Within HSE06, neutral interstitial Ar in monoclinic HfPt4In (P2_1/m, No. 11) (24-atom supercell, elemental reference states) (remark: doubtful: it includes the strain energy of another functional's geometry) is found to have a defect formation energy of 6.00 eV.
A neutral In vacancy (site 1 of 4) in monoclinic In4Ga3AlP8 (Pm, No. 6) (32-atom supercell, elemental reference states) was studied in LDA (remark: doubtful: it includes the strain energy of another functional's geometry), where its defect formation energy equals 4.03 eV.
A neutral S vacancy (site 2 of 5) in trigonal Hf4TiS10 (P-3m1, No. 164) (45-atom supercell, elemental reference states) was studied in MACE-MPA-0+D3(BJ) (machine-learned potential), where its defect formation energy equals 1.79 eV.
The neutral O self-interstitial in trigonal K3ZrTa2O9 (P-3m1, No. 164) (45-atom supercell, elemental reference states) was studied in SOGGA11 (remark: doubtful: it includes the strain energy of another functional's geometry), where its defect formation energy equals 2.25 eV.
Within HSE06, a neutral O vacancy (site 2 of 3) in orthorhombic Ta2O5 (Cmcm, No. 63) (O-rich case, periodic cell with 42 atoms) (remark: doubtful: it includes the strain energy of another functional's geometry) is found to have a defect formation energy of 5.86 eV.
A neutral Ca vacancy in tetragonal Ca4GaSb (P4/mmm, No. 123) (24-atom supercell, elemental reference states) was studied in PET-MAD-S 1.6 (machine-learned potential), where its defect formation energy equals 1.75 eV.
Within optB88-vdW, a neutral Te-on-Sn antisite (site 2 of 2) in monoclinic SnPtS3Te (Cm, No. 8) (24-atom supercell, elemental reference states) (remark: doubtful: it includes the strain energy of another functional's geometry) is found to have a defect formation energy of 1.61 eV.
A neutral Si vacancy (site 1 of 4) in CaY3Si8 (P-4m2) (24-atom cell, from the pure elements) was studied in HSE06 (remark: doubtful: it includes the strain energy of another functional's geometry), where its defect formation energy equals -0.65 eV.
Within r²SCAN, a neutral O vacancy (next to 1 Cr) in Ba2CaCr2O6 (I4/mmm) (44-atom cell, from the pure elements) is found to have a defect formation energy of 5.10 eV.
Within BEEF-vdW, a neutral Ge-on-Si antisite (site 3 of 4) in trigonal Si4GeSn3 (P3m1, No. 156) (32-atom supercell, elemental reference states) (remark: doubtful: it includes the strain energy of another functional's geometry) is found to have a defect formation energy of -0.10 eV.
Within r²SCAN, a neutral N vacancy in hexagonal Ti3InN2 (P6_3/mmc, No. 194) (48-atom supercell, elemental reference states) is found to have a defect formation energy of 3.80 eV.
A neutral Ru-on-Ti antisite in tetragonal TiWRu3Co3 (P-4m2, No. 115) (32-atom supercell, elemental reference states) was studied in PBEsol, where its defect formation energy equals 1.67 eV.
Within r2SCAN+rVV10, a neutral In-on-Sr antisite in hexagonal SrLaIn (P6_3/mmc, No. 194) (36-atom supercell, elemental reference states) is found to have a defect formation energy of -0.21 eV.
Within PBEsol, a neutral Si vacancy (site 2 of 2) in tetragonal LuSi2TaO8 (I-4m2, No. 119) (36-atom supercell, elemental reference states) is found to have a defect formation energy of 11.35 eV.
A neutral N vacancy in hexagonal Ba3RuN3 (P6_3/m, No. 176) (28-atom supercell, elemental reference states) was studied in SOGGA (remark: doubtful: it includes the strain energy of another functional's geometry), where its defect formation energy equals 1.65 eV.
Within r²SCAN, a neutral Cu vacancy (6-fold site) in rhombohedral Ag7Cu3 (R-3m, No. 166) (Cu-rich case, periodic cell with 40 atoms) is found to have a defect formation energy of 1.04 eV.